First-principles data

Ga5AlPN5 (Cm) by GGA-PBE (remark: doubtful) -> density of states within about 0.4 eV of the Fermi level 0.019 states/eV per atom
monoclinic C5Hf7Ti (Cm) by SevenNet-l3i5 (machine-learned potential) -> bulk modulus 169 GPa